BiSc5 (space group Cmmm, #65) / DFT-PBEsol (remark: without LO-TO splitting) / highest zone-center phonon frequency: 216 cm⁻¹
AgV3S6(11-20) slab (space group R-3, #148), 8.2 Å film / hybrid DFT (HSE06) (remark: doubtful: it includes the strain energy of another functional's geometry) / surface energy: 0.1 J/m²
Mo3TaS4Te4 (space group Pm, #6), point defect Bi_{Te} (site 3 of 4), 1 in 8 / r2SCAN+rVV10 / substitution energy: 1.1 eV
L10 NiFe (space group P4/mmm), Al substituting for Fe, 1 in 16 / SevenNet-l3i5 (machine-learned potential) / substitution energy: -0.9 eV
SnIn2Ag12 (space group I4/m, #87) / DFT (r2SCAN) / density of states within about 0.4 eV of the Fermi level: 0.257 states/eV per atom / energy of mixing from Ag4In and Ag4Sn in the I4/m structure: -0.897 meV/atom
Zr6CO2 (space group P-31m) / SevenNet-0 (machine-learned potential) / shear modulus (Hill average): 17.66 GPa / Young's modulus (Hill average): 50.91 GPa / elastic constant C11: 207.2 GPa / elastic constant C12: 123.5 GPa / elastic constant C13: 118.3 GPa / elastic constant C33: 173.2 GPa
SnNbHfS6 (space group P312, #149), isolated sheet, 1 layer / HSEsol / computed band gap: 0.0 eV
Tl3Fr2I5(010) slab (space group C2/m, #12), 10.1 Å film / HSEsol / computed smallest direct gap: 3.685 eV
Cd2PbGeP4 (space group I-4) / HSEsol (remark: doubtful: it includes the strain energy of another functional's geometry) / energy of mixing from CdGeP2 and CdPbP2 in the I-42d structure: 4.281 meV/atom
cadmium stannate (space group Pbam, #55), point defect Cu_{Sn}, 1 in 4 / DFT (r2SCAN) / net spin moment of the cell: 1 μB / largest spin moment on one atom: 0.465 μB
Sr5AgO6 (space group C2/m) / MACE-MPA-0 (machine-learned potential) / formation energy: -2.4 eV per atom
PtCaGe (space group P31m, #157), neutral point defect V_{Pt} (next to 3 Ca and 6 Ge), 27-atom cell / DFT (r2SCAN) / mean outward shift of the defect site's first shell of neighbours: 0.002 Å / largest shift of a host atom: 0.442 Å
Al7As3Sb4 (space group R3m), neutral Sb vacancy (site 3 of 4), 42-atom cell, from the pure elements / DFT-PBEsol / formation energy: 2.8 eV
Co3MoSi5 (space group P3m1, #156) / DFT-PBEsol / volume: 13 Å³ per atom
Ni2As (space group Fm-3m, #225), point defect Ag_{Ni}, 1 in 16 / DFT (r2SCAN) / density of states within about 0.4 eV of the Fermi level: 0.778 states/eV per atom
Ca2CuO3 (space group Immm), Ge substituting for Cu, 1 in 5 / DFT (r2SCAN) / lattice constant a: 3.281 Å / lattice constant b: 3.739 Å / lattice constant c: 12.24 Å / mean distance from the doped site to its 4 nearest neighbours: 1.952 Å / change in volume per atom: 0.993 %